DFT results

an O vacancy with added S near the interface of amorphous Al2O3 on amorphous InGaZnO4, 0.2 Å into the amorphous InGaZnO4 from interface 1 | HSE06 (remark: one site in one model; shallow levels aren't counted; includes a wider rearrangement of the stack) | thermodynamically stable charge state with E_F at the valence band maximum of amorphous InGaZnO4 4 e | stable charge state at the CBM of amorphous InGaZnO4 0.00 e
bcc Fe, Ti_Fe | RPBE (remark: this method missed its lab check) | relaxation volume 4.4 Å³ | dE_f/dε for biaxial strain in the (110) plane, tension positive -53 meV/% | strain derivative of the defect formation energy under uniaxial tension along [100] -14 meV/%
AgPPt5 (space group P4/mmm), crystal structure from r2SCAN | HSE06 + Boltzmann transport with a constant relaxation time (remark: the same calculation in r2SCAN missed its lab check on Hall coefficients for a constant mean free path; the lattice has imaginary phonons at 295 K in one or more functionals; the mean Hall coefficient's sign depends on the scattering that is assumed) | ordinary low-field Hall coefficient R_H for B ∥ a at 295 K (negative for electrons) -0.635 ×10⁻¹⁰ m³/C | low-field ordinary Hall coefficient R_H at 295 K for B ∥ c -1.05 ×10⁻¹⁰ m³/C | 295 K ordinary Hall coeff. (low field, avg. over directions, − for electrons, + for holes) -0.775 ×10⁻¹⁰ m³/C
methylated a-SiO2 (SiOCH model) with 2.8 Si-CH3 and 1.4 OH per nm², tricarbonyl(trimethylenemethane)ruthenium adsorbed on a full inhibitor layer of (dimethylamino)trimethylsilane (bound by SiMe3(NMe2) + H* → SiC3H9* + C2H7N; 0.7 per nm²), in-plane cell area 1.45 nm² | ωB97M-V//r²SCAN+rVV10 (remark: not checked against measurements; one patch of a glass that a learned potential made; the slab may have a lower form) | molecular ΔE_ads (negative for binding) -0.58 eV
Si2Ti (space group Fddd), oxygen trapped by the silicon vacancy, relative to the vacancy-free host, O adjacent to 1 Si and 2 Ti, H2O as O source and H2 as by-product, pure Si as reservoir for the removed Si | RPBE on rescaled r²SCAN geometries (remark: not checked against measurements) | energy of solution ΔE_sol (ZPE not included) 2.27 eV | solution energy with zero-point vibrational energy (ZPVE) evaluated at the r2SCAN level 2.06 eV
Mo (space group Im-3m), coherent twin boundary with (112) as the twin plane | r2SCAN (remark: rough) | excess volume per unit fault area, ΔV/A 0.07 Å
gas-phase reaction Zn(NEtMe)2 → Zn(NEtMe) + NEtMe | a collision-limit estimate on ωB97M(2)//PBE0-D3(BJ) (remark: not checked against measurements) | maximum possible log10 k∞ at 200 °C, k∞ in s⁻¹ -13.5 | maximum possible log10 k∞ at 300 °C, k∞ in s⁻¹ -7.6 | maximum possible log10 k∞ at 400 °C, k∞ in s⁻¹ -3.4
dissociation of adsorbed SiBr3CH3 into SiBr2CH3* and Br* on Si-terminated Mo3Si(110) | rev-vdW-DF2 (remark: this method missed its lab check; an adsorbed state has a lower form, perhaps behind a barrier; DFT didn't follow the whole path) | reaction barrier measured from the adsorbed reactant 0.18 eV
Al8Mo3 (space group C2/m), V_Al, cell_angle_beta 101 | RPBE (remark: the same calculation in r2SCAN missed its lab check on diffusion in compounds) | migration barrier along the a axis 1.02 eV | sum of defect formation energy and migration barrier along a, stoichiometric crystal at 300 °C 2.93 eV | migration barrier along b 0.67 eV | activation energy for diffusion along b (formation + migration), stoichiometric crystal at 300 °C 2.59 eV | diffusion barrier along [010] with the lowest metastable state along the pathway as the energy zero 0.53 eV
amorphous Ga2O3, Ga atom (neighbours O at 1.82, 1.83 and 1.93 Å; nearest metal Ga at 2.90 Å; 2.63 Å from the defect) with the most spin in its sphere at interstitial H (charge 0; as a hydroxyl; nearest metals Ga at 2.4 Å, Ga at 2.6 Å, Ga at 2.6 Å, Ga at 3.2 Å and Ga at 3.2 Å) | r2SCAN (remark: a learned potential made the glass; this form is never the stable one in HSE06) | s-channel spin population in the atom's projector augmented-wave sphere 0.121 electrons | atomic p spin population (PAW sphere) 0.108 electrons | l = 2 spin population in the atom's PAW augmentation sphere 0.009 electrons
perovskite-type CaTiO3 in which lanthanum replaces 6 of the calcium atoms and aluminum replaces 6 of the titanium atoms in 8 formula units, one quasi-random cell, stress-free, space group Amm2, pseudocubic axes a ≤ b ≤ c, single domain at 0 K and fixed strain | PBEsol (remark: the same calculation in r2SCAN+rVV10 missed its lab check; r2SCAN+rVV10 overestimates undoped CaTiO3's permittivity) | Tr(ε_static)/3 35.3 | ε_s along a 41.0 | static dielectric constant along b 32.4 | c-axis static dielectric constant 32.4
ceria (CeO2), Mg_Ce | HSE06 (remark: r2SCAN misplaces the host's 4f levels; the host's gap may be too narrow) | charge-state transition level (+/0) referenced to the VBM 1.40 eV | charge-state transition level (+/0) under the CBM 2.23 eV | charge-state transition level (0/2-) referenced to the VBM 1.73 eV | charge-state transition level (0/2-) under the CBM 1.90 eV
reaction intermediate (MoO2Br2 + HCHO → Mo(HCOO)(OH)Br2, addition, gas phase), singlet, whose only reacting bonds are the old H-C and the new C-O | ωB97M-V//ωB97X-D3(BJ) (remark: not checked against measurements) | H(298 K) − ΣH(free reactants, 298 K) 12.8 kJ mol⁻¹
splitting of Ru(CH3)(CO)* into co-products Ru(CO)* and CH3* on the (0001) face of ruthenium | r²SCAN+rVV10//rev-vdW-DF2 (remark: this method puts whole depositions too far uphill) | reaction energy with each species adsorbed separately -0.04 eV
AlN(10-10), with one OH on each top Al and one H on each top N, after adsorbing 8.6 HCl per nm², removal of one surface atom as AlCl3(g), 0.93 nm² slab cell | HSE06//r²SCAN+rVV10 (remark: not checked against measurements; a rebuilt layer, which a real surface needn't reach; an upper bound; the starting surface has a lower form) | energy of removal at the most favourable site found, using surface ligands where any are needed 1.74 eV
isolated neutral Mg–Rb diatomic system, lowest state found, impact parameter b = 0, vs. E_cm | scalar-relativistic Hartree-Fock (remark: not checked against measurements) | classical turning point at 1000 eV 0.4893 Å | classical turning point at 3000 eV 0.3184 Å
reaction RuH2(PF3)4(g) + 3/2 [Al(CH3)2Cl]2(g) + 1/2 H2(g) → RuAl(s) + 2 Al(CH3)3(g) + 4 PF3(g) + 3 HCl(g) | RPBE//rev-vdW-DF2 (remark: this method missed its lab check, putting depositions too far uphill) | reaction energy without zero-point or thermal corrections 5.26 eV | reaction Gibbs energy at 200 °C with all gaseous species at partial pressures of 1 bar 0.40 eV | reaction Gibbs energy at 300 °C with all gaseous species at partial pressures of 1 bar -0.53 eV | reaction Gibbs energy at 400 °C with all gaseous species at partial pressures of 1 bar -1.44 eV
the gas-phase reaction CoCp(C4H6) → CoCp + butadiene, C4H6: butadiene | a collision-limit estimate on r²SCAN-D4//PBE0-D3(BJ) (remark: not checked against measurements) | maximum possible log10 k∞ at 200 °C, k∞ in s⁻¹ -13.8 | maximum possible log10 k∞ at 300 °C, k∞ in s⁻¹ -7.9 | maximum possible log10 k∞ at 400 °C, k∞ in s⁻¹ -3.7
vapor-phase ligand metathesis of GaF3 with Zn(C2H5)2 giving Ga(C2H5)F2 and Zn(C2H5)F | collision theory for hard spheres 5 Å across (remark: not checked against measurements; no saddle was found, and the real rate may be far lower; the pair may be trapped as a complex) | log10 of an upper bound on the high-pressure-limit rate coefficient in cm³ molecule⁻¹ s⁻¹ at 100 °C -9.6 | log10 of an upper bound on the high-pressure-limit rate coefficient in cm³ molecule⁻¹ s⁻¹ at 200 °C -9.5 | log10 of an upper bound on the high-pressure-limit rate coefficient in cm³ molecule⁻¹ s⁻¹ at 300 °C -9.5 | log10 of an upper bound on the high-pressure-limit rate coefficient in cm³ molecule⁻¹ s⁻¹ at 400 °C -9.4
clean Cu(111) surface, reaction Ru(tmm)(CO)3 → Ru(tmm)(CO)2* + CO* (Ru(tmm)(CO)3 = tricarbonyl(trimethylenemethane)ruthenium) at a full inhibitor layer of benzotriazole (bound by benzotriazole → C6H4N3* + ½ H2; 4.7 per nm²), less one molecule per cell,, in-plane cell area 1.48 nm² | optB88-vdW//r²SCAN+rVV10 (remark: not checked against measurements; the inhibitors move aside, over an unknown barrier) | E_TS relative to the separated reactants 1.78 eV | activation barrier from the adsorbed state 2.52 eV | increase in TS energy caused by the inhibitor, relative to the uninhibited surface, each at its best site 1.82 eV | energy change of reaction from isolated reactants to adsorbed products 1.74 eV
the aqueous cleavage of the Ge-Si bond of Ge(SiH3)2F-SiH3 (a cluster model of SiGe) by F⁻, 3 further explicit waters, etchant at 1 mol/L, direct path with no adduct | ωB97M-V/C-PCM//B3LYP-D4 (remark: this method missed its lab check) | reactant-complex free energy at 25 °C, referenced to the free reactants 22.8 kJ mol⁻¹ | Gibbs energy of the transition state relative to the separated reactants (Ge-F forms, Ge-O forms, Ge-Si breaks and H transfer, 25 °C) 138.6 kJ/mol | ΔG of the product complex vs. separated reactants (25 °C) -1.5 kJ mol⁻¹
rhombohedral AlLaO3 (space group R-3c), V_O–V_O complex, lowest-energy structure taken separately for each charge | DD-r²SCAN (remark: rough, as the host's stress is far from linear; not checked against measurements) | pressure coefficient of the (+1/0) transition level relative to the valence band maximum -6 meV/GPa | pressure dependence of the (+1/0) level depth below E_C, d(E_C − E_T)/dP -3 meV/GPa
gas-phase dissociation C4F10⁻ (much stretched) → n-C3F7⁻ + CF3, parent molecule: decafluorobutane | ωB97M-V//ωB97X-D3(BJ) (remark: not checked against measurements) | 0 K dissociation energy 1.92 eV
L10 TiAl(101) / 7 atomic planes of Ta-terminated rock-salt TaN(111) / L10 TiAl(101) junction, written from the bottom layer up, lattice-matched with 8:13:8 surface cells, strains up to 1.2%, close-packed rows misoriented by 14° at the lower interface and 14° at the upper, upper lead in the same crystal orientation as the lower | r2SCAN (remark: this method missed its lab check; an idealized interface; a lower electronic state may exist) | W_adh of the upper TiAl on TaN 4.11 J/m2
a-Al2O3 (7.2 OH/nm²), reaction O-[C4H12NSi]* + AlMe2(OiPr) → O-AlMe(OiPr)* + [C4H12NSi]Me (AlMe2(OiPr) = isopropoxodimethylaluminium) at a full inhibitor layer of bis(dimethylamino)dimethylsilane (bound by SiMe2(NMe2)2 + H* → SiC4H12N* + C2H7N; 1.8 per nm²), less one molecule per cell,, in-plane cell area 1.11 nm², pressure of the gas 10 Pa | transition-state theory on HSE06-D3(BJ)//r²SCAN+rVV10 (remark: not checked against measurements; from a constrained structure, not a true saddle; one patch of a glass that a learned potential made; other bonds change too; the slab has a lower form; with estimated vibrations) | base-10 logarithm of the per-site net rate in s⁻¹ at 150 °C, assuming no competing reactions -7.6 | base-10 logarithm of the per-site net rate in s⁻¹ at 250 °C, assuming no competing reactions -3.7 | base-10 logarithm of the per-site net rate in s⁻¹ at 350 °C, assuming no competing reactions -1.0
fluorosilicate glass (SiOF) with 7 atomic percent fluorine (model composition Si36F8O68), one NO molecule, bottleneck aperture in one simulation box, ringed by 11 Si and 11 O atoms, centered 2.02 Å from the closest atom of the empty glass, 2.61 Å O-to-F closest contact | r²SCAN on r²SCAN+rVV10 geometries (remark: not checked against measurements; the glass is a bond-switching model; the search can miss sites where the gas takes an electron or reacts) | overall permeation barrier along the optimal minimum-energy path (MEP) through the glass, referenced to the isolated gas species 0.56 eV | migration energy E_m (deepest site to the peak of the lowest-barrier path across the glass) 0.67 eV
H-terminated Si(100)-(2×1) (one H per dimer atom), Mo atom (in Cl2HMoO; bonded to O, H and 2 Cl, and to Si of the surface) of reacted MoO2Cl2 (split into Cl2HMoO (with H from the slab, on Si) and O (on Si)), at a coverage of 0.85/nm² | r²SCAN on r²SCAN+rVV10 geometries (remark: other products may be lower) | ground-state Bader charge of Mo 1.73 e
a-InGaZnO (In:Ga:Zn = 1:3:2), In atom (with a share of the trapped electrons; neighbours O at 2.07, 2.17 and 2.24 Å; nearest metal In at 2.91 Å; 1.82 Å from the defect) at an O vacancy (charge 0; the missing O was bonded to 2 In, 1 Ga and 1 Zn; nearest metals In at 1.8 Å, In at 1.9 Å, Ga at 2.2 Å, Zn at 2.5 Å and Ga at 3.6 Å) | LAK ΔSCF on r²SCAN geometries (remark: not checked against measurements; a learned potential made the glass) | E_B(In 3d) − ⟨E_B(In 3d, defect-free film)⟩ -0.39 eV
the reaction CH3C(CH2)NCHC* → CH2C(CH2)NCHC* + H* on Si-terminated NiSi2(111) | rev-vdW-DF2 | TS C···H distance (bond cleavage) 1.65 Å | TS imaginary mode frequency with a frozen slab (absolute value) 697 cm⁻¹ | q_Bader(ads) at the TS -2.31 e | ZPVE correction to the forward barrier height -0.15 eV
oxygen vacancy in amorphous Ga–Zn–O (Ga:Zn = 2:1), independent structural model 3 with 168 atoms | HSE06 (relaxed in HSE06) (remark: a learned potential made the glass; not checked against measurements; the RPA puts such levels lower in energy) | defect level +2/0 below E_C (positive = below the CBM), with each charge state at its minimum-energy site 0.10 eV
β-Si3N4(0001) surface terminated with 6.0 NH2 and 6.0 NH per nm², band of the scissor of NH2 bonded to N (mixed with the wag of NH2 bonded to N; one mode per cell) at the reacting site after the step N-MoF5* + N2H4 → N-MoF4(NHNH2)* + HF (earlier: MoF6 binds at N-H and loses F as HF; one surface proton had also moved), 1.5 nm² per periodic cell | r²SCAN+rVV10 (remark: not checked against measurements; the product may have lower forms) | out-of-plane IR intensity per cell 11 km/mol
gas-phase dissociation SeMe(NCO)⁺ → Se(NCO)⁺ + CH3 | ωB97M-V//ωB97X-D3(BJ) (remark: not checked against measurements) | 0 K dissociation energy 3.13 eV